We ran HSE06 hybrid DFT on Pb substituting for Sn in HfRh6Sn in P4/mmm (1 in 4) and found that its DOS near E_F (about ±0.4 eV) is 0.488 states/eV per atom. When neutral antisite gallium on the magnesium sublattice in Mg₂Ir₂Ga intermetallic in P4/mbm (40-atom cell) is calculated with mBEEF, the DOS near E_F (about ±0.4 eV) is 0.264 states/eV per atom. When a phosphorus-on-selenium substitution (site 2 of 2) in W₃NbS₆Se₂ in P3m1 (1 in 8) is calculated with rVV10, the DOS near E_F (about ±0.4 eV) is 0.314 states/eV per atom. When a gold-on-palladium substitution (next to 4 Cu, 4 Mg and 6 Pd) in Mg₄Pd₅Cu intermetallic in P4/mmm (1 in 20) is calculated with rev-vdW-DF2, the DOS near E_F (about ±0.4 eV) is 0.311 states/eV per atom. We ran HSEsol on Mg4Rh2PtAu in R-3m and found that its DOS near E_F (about ±0.4 eV) is 0.177 states/eV per atom. When neutral antisite aluminum on the cobalt sublattice in CoAl₁₁ intermetallic in P-3m1 (48-atom cell) is calculated with r2SCAN meta-GGA, the DOS near E_F (about ±0.4 eV) is 0.394 states/eV per atom, the spin polarization near the Fermi level is -2.16 % and the maximum spin magnetic moment on a single atom is 0.643 μ_B. We ran SOGGA11 on a lead-on-antimony substitution (4-fold site) in uranium palladium antimonide UPdSb₂ in P4/nmm (1 in 16) and found that its DOS near E_F (about ±0.4 eV) is 1.750 states/eV per atom, its spin polarization near the Fermi level is 2.38 %, its cell spin magnetic moment is 0.532 μ_B and its maximum spin magnetic moment on a single atom is 1.740 μ_B. We ran r²SCAN-L on Pd₆CuBi intermetallic in P4/mmm and found that its DOS near E_F (about ±0.4 eV) is 0.884 states/eV per atom. When TiMnTe4 in P-3m1 is calculated with mBEEF, the DOS near E_F (about ±0.4 eV) is 0.459 states/eV per atom, the spin polarization near the Fermi level is 50.41 % and the maximum spin magnetic moment on a single atom is 3.582 μ_B. When padmaite (BiPdSe) is calculated with BEEF-vdW, the DOS near E_F (about ±0.4 eV) is 0.414 states/eV per atom. We ran optB86b-vdW on Ta3Ru in P4/mmm and found that its DOS near E_F (about ±0.4 eV) is 0.568 states/eV per atom. When a neutral Si vacancy (next to 3 Al and 6 Y) in YAlSi in P31m (27-atom cell) is calculated with HSE06 hybrid DFT, the DOS near E_F (about ±0.4 eV) is 0.418 states/eV per atom.